Simulation summary

Calculations on an O vacancy holding one H (charge 0; as H on metal; the missing O was bonded to 1 In, 1 Ga and 1 Zn; nearest metals Ga at 1.9 Å, Zn at 2.3 Å, In at 2.3 Å, Zn at 2.7 Å and In at 3.2 Å) in amorphous InGaZnO4 with a low mass density of 5.24 g cm⁻³ with r²SCAN (remark: not checked against measurements; a learned potential made the glass; it may ionize in a larger cell; this form is never the stable one in HSE06) yield an rms EPR linewidth ΔB_rms (whole pattern, In, Ga and H hyperfine structure) of 701.5 mT, a standard deviation of the full EPR spectrum due to In, Ga and H hyperfine splittings excluding the largest-contributing nucleus of 14.8 mT and a participation ratio (PR) of the spin density as a fraction of a roughly 170-atom cell of 0.025.